cubic LiGa3 [Pm-3m] was studied in r2SCAN, where its Drude plasma frequency calculated with r2SCAN equals 10.17 eV, its r2SCAN resistivity of a square wire of width 8 nm at 300 K equals 15.7 uOhm cm, its phonon-limited resistivity at 77 K from the Ziman formula (r2SCAN) equals 1.34 uOhm cm, its temperature coefficient of the phonon-limited resistivity at 300 K in r2SCAN equals 0.35 % per K, its electron transport lifetime τ_tr at 300 K (Drude model, r2SCAN) equals 6.5 fs and its resistivity anisotropy ρ_max/ρ_min (r2SCAN) equals 1.
Within r2SCAN, tetragonal Sc2RuIn [P4/mmm] is found to have a Drude plasma frequency calculated with r2SCAN of 4.32 eV, a r2SCAN resistivity of a square wire of width 8 nm at 300 K of 15.8 uOhm cm, a phonon-limited resistivity at 77 K from the Ziman formula (r2SCAN) of 2.21 uOhm cm, a temperature coefficient of the phonon-limited resistivity at 300 K in r2SCAN of 0.36 % per K, an electron transport lifetime τ_tr at 300 K (Drude model, r2SCAN) of 19.4 fs and a ρ_max/ρ_min over crystal directions of 2.05.
monoclinic LiPt2Cu [P2/m] was studied in r2SCAN, where its Drude plasma frequency calculated with r2SCAN equals 6.57 eV, its r2SCAN resistivity of a square wire of width 8 nm at 300 K equals 7.8 uOhm cm, its phonon-limited resistivity at 77 K from the Ziman formula (r2SCAN) equals 0.82 uOhm cm, its temperature coefficient of the phonon-limited resistivity at 300 K in r2SCAN equals 0.356 % per K, its electron transport lifetime τ_tr at 300 K (Drude model, r2SCAN) equals 23.4 fs and its ρ_max/ρ_min over crystal directions equals 2.93.
C15 Laves phase BaPd2 [Fd-3m] was studied in r2SCAN, where its Drude plasma frequency calculated with r2SCAN equals 1.98 eV, its r2SCAN resistivity of a square wire of width 8 nm at 300 K equals 103.9 uOhm cm, its phonon-limited resistivity at 77 K from the Ziman formula (r2SCAN) equals 8.20 uOhm cm, its temperature coefficient of the phonon-limited resistivity at 300 K in r2SCAN equals 0.34 % per K, its electron transport lifetime τ_tr at 300 K (Drude model, r2SCAN) equals 33.4 fs and its resistivity anisotropy ρ_max/ρ_min (r2SCAN) equals 1.
Within r2SCAN, tetragonal Zr2TcAl [P4/mmm] is found to have a Drude plasma frequency calculated with r2SCAN of 3.17 eV, a r2SCAN resistivity of a square wire of width 8 nm at 300 K of 42.3 uOhm cm, a phonon-limited resistivity at 77 K from the Ziman formula (r2SCAN) of 3.10 uOhm cm, a temperature coefficient of the phonon-limited resistivity at 300 K in r2SCAN of 0.371 % per K, an electron transport lifetime τ_tr at 300 K (Drude model, r2SCAN) of 21.3 fs and a resistivity anisotropy ρ_max/ρ_min (r2SCAN) of 1.04.
Within r2SCAN, hexagonal Sc6OsBi2 [P-62m] is found to have a Drude plasma frequency calculated with r2SCAN of 1.95 eV, a r2SCAN resistivity of a square wire of width 8 nm at 300 K of 258.9 uOhm cm, an electron-phonon resistivity at 77 K in the Ziman approximation of 54.98 uOhm cm, a temperature coefficient of the phonon-limited resistivity at 300 K in r2SCAN of 0.349 % per K, an electron transport lifetime τ_tr at 300 K (Drude model, r2SCAN) of 4.7 fs and a resistivity anisotropy ρ_max/ρ_min (r2SCAN) of 1.28.
Within r2SCAN, hexagonal Zr6PdBi2 [P-62m] is found to have a Drude plasma frequency calculated with r2SCAN of 3.16 eV, a r2SCAN resistivity of a square wire of width 8 nm at 300 K of 26.9 uOhm cm, a phonon-limited resistivity at 77 K from the Ziman formula (r2SCAN) of 9.22 uOhm cm, a temperature coefficient of the phonon-limited resistivity at 300 K in r2SCAN of 0.35 % per K, an electron transport lifetime τ_tr at 300 K (Drude model, r2SCAN) of 9.4 fs and a ρ_max/ρ_min over crystal directions of 6.54.
hexagonal zirconium monophosphide was studied in r2SCAN, where its Drude plasma frequency calculated with r2SCAN equals 3.21 eV, its r2SCAN resistivity of a square wire of width 8 nm at 300 K equals 46.8 uOhm cm, its phonon-limited resistivity at 77 K from the Ziman formula (r2SCAN) equals 3.49 uOhm cm, its temperature coefficient of the phonon-limited resistivity at 300 K in r2SCAN equals 0.39 % per K, its electron transport lifetime τ_tr at 300 K (Drude model, r2SCAN) equals 16.0 fs and its resistivity anisotropy ρ_max/ρ_min (r2SCAN) equals 1.74.
Within r2SCAN, tetragonal TaSiAs [P4/nmm] is found to have a Drude plasma frequency calculated with r2SCAN of 2.76 eV, an electron-phonon resistivity at 77 K in the Ziman approximation of 5.90 uOhm cm, a temperature coefficient of the phonon-limited resistivity at 300 K in r2SCAN of 0.38 % per K, an electron transport lifetime τ_tr at 300 K (Drude model, r2SCAN) of 15.1 fs, a resistivity anisotropy ρ_max/ρ_min (r2SCAN) of 1.02 and a ρ_ph(300 K) along the best-conducting direction (r2SCAN) of 42.26 uOhm cm.
Within r2SCAN, cubic LiMg2Tl [Fm-3m] is found to have a Drude plasma frequency calculated with r2SCAN of 4.05 eV, a r2SCAN resistivity of a square wire of width 8 nm at 300 K of 61.5 uOhm cm, a phonon-limited resistivity at 77 K from the Ziman formula (r2SCAN) of 5.84 uOhm cm, a temperature coefficient of the phonon-limited resistivity at 300 K in r2SCAN of 0.35 % per K, an electron transport lifetime τ_tr at 300 K (Drude model, r2SCAN) of 10.2 fs and a resistivity anisotropy ρ_max/ρ_min (r2SCAN) of 1.
Within r2SCAN, hexagonal SrCu [P63/mmc] is found to have a Drude plasma frequency calculated with r2SCAN of 3.95 eV, a r2SCAN resistivity of a square wire of width 8 nm at 300 K of 26.0 uOhm cm, a phonon-limited resistivity at 77 K from the Ziman formula (r2SCAN) of 2.35 uOhm cm, a temperature coefficient of the phonon-limited resistivity at 300 K in r2SCAN of 0.35 % per K, an electron transport lifetime τ_tr at 300 K (Drude model, r2SCAN) of 26.4 fs and a resistivity anisotropy ρ_max/ρ_min (r2SCAN) of 1.05.
tetragonal Pd4Cu3In [I4/mmm] was studied in r2SCAN, where its Drude plasma frequency calculated with r2SCAN equals 5.58 eV, its r2SCAN resistivity of a square wire of width 8 nm at 300 K equals 20.1 uOhm cm, its phonon-limited resistivity at 77 K from the Ziman formula (r2SCAN) equals 0.74 uOhm cm, its temperature coefficient of the phonon-limited resistivity at 300 K in r2SCAN equals 0.351 % per K, its Drude transport lifetime τ_tr at T = 300 K equals 40.0 fs and its resistivity anisotropy ρ_max/ρ_min (r2SCAN) equals 1.1.
YbCdPb [P-62m] was studied in r2SCAN, where its Drude plasma frequency calculated with r2SCAN equals 1.73 eV, its phonon-limited resistivity at 77 K from the Ziman formula (r2SCAN) equals 16.86 uOhm cm, its temperature coefficient of the phonon-limited resistivity at 300 K in r2SCAN equals 0.339 % per K, its electron transport lifetime τ_tr at 300 K (Drude model, r2SCAN) equals 22.2 fs, its ρ_max/ρ_min over crystal directions equals 1.83 and its ρ_ph(300 K) along the most conductive axis equals 51.31 uOhm cm.
Within r2SCAN, NaCa2N [P-3m1] is found to have a Drude plasma frequency calculated with r2SCAN of 3.67 eV, a r2SCAN resistivity of a square wire of width 8 nm at 300 K of 17.4 uOhm cm, a phonon-limited resistivity at 77 K from the Ziman formula (r2SCAN) of 1.01 uOhm cm, a temperature coefficient of the phonon-limited resistivity at 300 K in r2SCAN of 0.381 % per K, an electron transport lifetime τ_tr at 300 K (Drude model, r2SCAN) of 50.8 fs and a ρ_max/ρ_min over crystal directions of 80.85.
cubic YbNiH3 [Pm-3m] was studied in r2SCAN, where its Drude plasma frequency calculated with r2SCAN equals 4.01 eV, its phonon-limited resistivity at 77 K from the Ziman formula (r2SCAN) equals 0.49 uOhm cm, its temperature coefficient of the phonon-limited resistivity at 300 K in r2SCAN equals 0.67 % per K, its electron transport lifetime τ_tr at 300 K (Drude model, r2SCAN) equals 56.6 fs, its resistivity anisotropy ρ_max/ρ_min (r2SCAN) equals 1 and its ρ_ph(300 K) along the best-conducting direction (r2SCAN) equals 5.38 uOhm cm.
Within r2SCAN, rhombohedral Ba2Mg3Cd [R-3m] is found to have a Drude plasma frequency calculated with r2SCAN of 3.61 eV, a r2SCAN resistivity of a square wire of width 8 nm at 300 K of 97.9 uOhm cm, an electron-phonon resistivity at 77 K in the Ziman approximation of 18.34 uOhm cm, a temperature coefficient of the phonon-limited resistivity at 300 K in r2SCAN of 0.34 % per K, an electron transport lifetime τ_tr at 300 K (Drude model, r2SCAN) of 4.3 fs and a resistivity anisotropy ρ_max/ρ_min (r2SCAN) of 1.13.
Within r2SCAN, tetragonal SrCu2Ge2 [I4/mmm] is found to have a Drude plasma frequency calculated with r2SCAN of 5.83 eV, a r2SCAN resistivity of a square wire of width 8 nm at 300 K of 18.1 uOhm cm, a phonon-limited resistivity at 77 K from the Ziman formula (r2SCAN) of 1.93 uOhm cm, a temperature coefficient of the phonon-limited resistivity at 300 K in r2SCAN of 0.36 % per K, an electron transport lifetime τ_tr at 300 K (Drude model, r2SCAN) of 12.9 fs and a resistivity anisotropy ρ_max/ρ_min (r2SCAN) of 1.74.
Within r2SCAN, Li2PdH2 [I4/mmm] is found to have a Drude plasma frequency calculated with r2SCAN of 3.25 eV, a r2SCAN resistivity of a square wire of width 8 nm at 300 K of 26.5 uOhm cm, a phonon-limited resistivity at 77 K from the Ziman formula (r2SCAN) of 0.79 uOhm cm, a temperature coefficient of the phonon-limited resistivity at 300 K in r2SCAN of 0.56 % per K, an electron transport lifetime τ_tr at 300 K (Drude model, r2SCAN) of 42.7 fs and a ρ_max/ρ_min over crystal directions of 18.30.
hexagonal Rh3In [P63/mmc] was studied in r2SCAN, where its Drude plasma frequency calculated with r2SCAN equals 4.16 eV, its r2SCAN resistivity of a square wire of width 8 nm at 300 K equals 24.3 uOhm cm, its phonon-limited resistivity at 77 K from the Ziman formula (r2SCAN) equals 2.98 uOhm cm, its temperature coefficient of the phonon-limited resistivity at 300 K in r2SCAN equals 0.36 % per K, its Drude transport lifetime τ_tr at T = 300 K equals 15.0 fs and its resistivity anisotropy ρ_max/ρ_min (r2SCAN) equals 1.04.
Within r2SCAN, cubic RhPtBe2 [Fm-3m] is found to have a Drude plasma frequency calculated with r2SCAN of 7.42 eV, a r2SCAN resistivity of a square wire of width 8 nm at 300 K of 14.1 uOhm cm, a phonon-limited resistivity at 77 K from the Ziman formula (r2SCAN) of 0.28 uOhm cm, a temperature coefficient of the phonon-limited resistivity at 300 K in r2SCAN of 0.43 % per K, an electron transport lifetime τ_tr at 300 K (Drude model, r2SCAN) of 32.3 fs and a resistivity anisotropy ρ_max/ρ_min (r2SCAN) of 1.
tetragonal RbRuAs [P4/nmm] was studied in r2SCAN, where its Drude plasma frequency calculated with r2SCAN equals 2.38 eV, its r2SCAN resistivity of a square wire of width 8 nm at 300 K equals 50.2 uOhm cm, its phonon-limited resistivity at 77 K from the Ziman formula (r2SCAN) equals 5.55 uOhm cm, its temperature coefficient of the phonon-limited resistivity at 300 K in r2SCAN equals 0.36 % per K, its electron transport lifetime τ_tr at 300 K (Drude model, r2SCAN) equals 24.8 fs and its resistivity anisotropy ρ_max/ρ_min (r2SCAN) equals 3.6.
tetragonal NaAlSi [P4/nmm] was studied in r2SCAN, where its Drude plasma frequency calculated with r2SCAN equals 1.62 eV, its phonon-limited resistivity at 77 K from the Ziman formula (r2SCAN) equals 18.19 uOhm cm, its temperature coefficient of the phonon-limited resistivity at 300 K in r2SCAN equals 0.38 % per K, its electron transport lifetime τ_tr at 300 K (Drude model, r2SCAN) equals 13.4 fs, its resistivity anisotropy ρ_max/ρ_min (r2SCAN) equals 31.10 and its ρ_ph(300 K) along the best-conducting direction (r2SCAN) equals 94.64 uOhm cm.
rhombohedral Li3Pd2Pt [R-3c] was studied in r2SCAN, where its Drude plasma frequency calculated with r2SCAN equals 6.60 eV, its r2SCAN resistivity of a square wire of width 8 nm at 300 K equals 8.3 uOhm cm, its phonon-limited resistivity at 77 K from the Ziman formula (r2SCAN) equals 0.67 uOhm cm, its temperature coefficient of the phonon-limited resistivity at 300 K in r2SCAN equals 0.366 % per K, its electron transport lifetime τ_tr at 300 K (Drude model, r2SCAN) equals 27.2 fs and its ρ_max/ρ_min over crystal directions equals 3.87.
Within r2SCAN, LaSiH [Cmcm] is found to have a Drude plasma frequency calculated with r2SCAN of 2.64 eV, a r2SCAN resistivity of a square wire of width 8 nm at 300 K of 51.5 uOhm cm, a phonon-limited resistivity at 77 K from the Ziman formula (r2SCAN) of 4.16 uOhm cm, a temperature coefficient of the phonon-limited resistivity at 300 K in r2SCAN of 0.421 % per K, an electron transport lifetime τ_tr at 300 K (Drude model, r2SCAN) of 20.4 fs and a resistivity anisotropy ρ_max/ρ_min (r2SCAN) of 1.96.
Within r2SCAN, LaZn2P2 [P-3m1] is found to have a Drude plasma frequency calculated with r2SCAN of 3.98 eV, a r2SCAN resistivity of a square wire of width 8 nm at 300 K of 46.5 uOhm cm, a phonon-limited resistivity at 77 K from the Ziman formula (r2SCAN) of 8.30 uOhm cm, a relative temperature coefficient of the electron-phonon resistivity, d(ln ρ)/dT, at 300 K of 0.36 % per K, an electron transport lifetime τ_tr at 300 K (Drude model, r2SCAN) of 6.2 fs and a resistivity anisotropy ρ_max/ρ_min (r2SCAN) of 7.45.
hexagonal Zr4Re3 [P6/mmm] was studied in r2SCAN, where its Drude plasma frequency calculated with r2SCAN equals 3.78 eV, its r2SCAN resistivity of a square wire of width 8 nm at 300 K equals 45.1 uOhm cm, its phonon-limited resistivity at 77 K from the Ziman formula (r2SCAN) equals 6.08 uOhm cm, its temperature coefficient of the phonon-limited resistivity at 300 K in r2SCAN equals 0.36 % per K, its electron transport lifetime τ_tr at 300 K (Drude model, r2SCAN) equals 9.4 fs and its resistivity anisotropy ρ_max/ρ_min (r2SCAN) equals 1.9.
Within r2SCAN, rhombohedral dibarium nitride [R-3m] is found to have a Drude plasma frequency calculated with r2SCAN of 2.13 eV, a r2SCAN resistivity of a square wire of width 8 nm at 300 K of 74.1 uOhm cm, a phonon-limited resistivity at 77 K from the Ziman formula (r2SCAN) of 11.07 uOhm cm, a temperature coefficient of the phonon-limited resistivity at 300 K in r2SCAN of 0.37 % per K, an electron transport lifetime τ_tr at 300 K (Drude model, r2SCAN) of 15.1 fs and a ρ_max/ρ_min over crystal directions of 21.82.
Within r2SCAN, hexagonal SrPd2Al3 [P6/mmm] is found to have a Drude plasma frequency calculated with r2SCAN of 5.48 eV, a r2SCAN resistivity of a square wire of width 8 nm at 300 K of 25.3 uOhm cm, a phonon-limited resistivity at 77 K from the Ziman formula (r2SCAN) of 3.16 uOhm cm, a relative temperature coefficient of the electron-phonon resistivity, d(ln ρ)/dT, at 300 K of 0.363 % per K, an electron transport lifetime τ_tr at 300 K (Drude model, r2SCAN) of 8.4 fs and a resistivity anisotropy ρ_max/ρ_min (r2SCAN) of 1.53.
Within r2SCAN, hexagonal La2Al2I [P63/mmc] is found to have a Drude plasma frequency calculated with r2SCAN of 2.87 eV, a r2SCAN resistivity of a square wire of width 8 nm at 300 K of 40.3 uOhm cm, a phonon-limited resistivity at 77 K from the Ziman formula (r2SCAN) of 6.01 uOhm cm, a temperature coefficient of the phonon-limited resistivity at 300 K in r2SCAN of 0.356 % per K, an electron transport lifetime τ_tr at 300 K (Drude model, r2SCAN) of 18.0 fs and a resistivity anisotropy ρ_max/ρ_min (r2SCAN) of 10.16.
tetragonal MgIr2Al [P4/mmm] was studied in r2SCAN, where its Drude plasma frequency calculated with r2SCAN equals 7.23 eV, its r2SCAN resistivity of a square wire of width 8 nm at 300 K equals 9.1 uOhm cm, its electron-phonon resistivity at 77 K in the Ziman approximation equals 0.34 uOhm cm, its temperature coefficient of the phonon-limited resistivity at 300 K in r2SCAN equals 0.372 % per K, its electron transport lifetime τ_tr at 300 K (Drude model, r2SCAN) equals 43.6 fs and its resistivity anisotropy ρ_max/ρ_min (r2SCAN) equals 1.09.
Within r2SCAN, Nb2TcOs [Fm-3m] is found to have a Drude plasma frequency calculated with r2SCAN of 5.68 eV, a r2SCAN resistivity of a square wire of width 8 nm at 300 K of 40.0 uOhm cm, a phonon-limited resistivity at 77 K from the Ziman formula (r2SCAN) of 4.03 uOhm cm, a temperature coefficient of the phonon-limited resistivity at 300 K in r2SCAN of 0.37 % per K, an electron transport lifetime τ_tr at 300 K (Drude model, r2SCAN) of 5.3 fs and a resistivity anisotropy ρ_max/ρ_min (r2SCAN) of 1.
L12 ytterbium trialuminide was studied in r2SCAN, where its Drude plasma frequency calculated with r2SCAN equals 4.15 eV, its r2SCAN resistivity of a square wire of width 8 nm at 300 K equals 30.2 uOhm cm, its phonon-limited resistivity at 77 K from the Ziman formula (r2SCAN) equals 1.26 uOhm cm, its temperature coefficient of the phonon-limited resistivity at 300 K in r2SCAN equals 0.38 % per K, its Drude transport lifetime τ_tr at T = 300 K equals 29.0 fs and its resistivity anisotropy ρ_max/ρ_min (r2SCAN) equals 1.